Calculations on InGa3Te4 (P3m1) (+2% biaxial strain in the (0001) plane) with PBE+D3(BJ) yield a strain normal to the (0001) plane of -1.194 %.
With GGA-PBEsol, we obtain for SrNi<sub>2</sub>Ag<sub>3</sub> (P6/mmm) (-1% biaxial strain in the (0001) plane) a strain normal to the (0001) plane of 0.756 %.
With GGA-PBE, we obtain for Fe<sub>3</sub>Au<sub>3</sub>O<sub>8</sub> (R32) (-1% biaxial strain in the (0001) plane) a strain normal to the (0001) plane of 1.320 %.
With GGA-PBEsol, we obtain for Be<sub>2</sub>Mn (P6<sub>3</sub>/mmc) (-0.8% biaxial strain in the (0001) plane) a strain normal to the (0001) plane of 0.329 %.
Calculations on Li<sub>2</sub>TaNbO<sub>6</sub> (R3) (+1% biaxial strain in the (0001) plane) with GGA-PBEsol yield a strain normal to the (0001) plane of -0.582 %.
With GGA-PBE, we obtain for sodium carbonate (P6<sub>3</sub>/mmc) (+1.5% biaxial strain in the (0001) plane) a strain normal to the (0001) plane of -1.515 %.
Calculations on Si2GeSn (P-6m2) (+1.2% biaxial strain in the (0001) plane) with GGA-PBEsol yield a strain normal to the (0001) plane of -0.506 %.
With rev-vdW-DF2, we obtain for MnSnN<sub>2</sub> (P3m1) (-0.75% biaxial strain in the (0001) plane) a strain normal to the (0001) plane of 0.186 %.
Calculations on titanium disulfide (P-3m1) (+3% biaxial strain in the (0001) plane) with PBE+D3(BJ) yield a strain normal to the (0001) plane of -1.136 %.
Calculations on MoVS2Se2 (P-6m2) (+1.5% biaxial strain in the (0001) plane) with PBE+D3(BJ) yield a strain normal to the (0001) plane of -0.587 %.
With GGA-PBE, we obtain for PbSi<sub>4</sub>C<sub>5</sub> (R3m) (-1.2% biaxial strain in the (0001) plane) a strain normal to the (0001) plane of 0.294 %.
Calculations on NiAs-type molybdenum mononitride (P6<sub>3</sub>/mmc) (+1% biaxial strain in the (0001) plane) with GGA-PBEsol yield a strain normal to the (0001) plane of -0.578 %.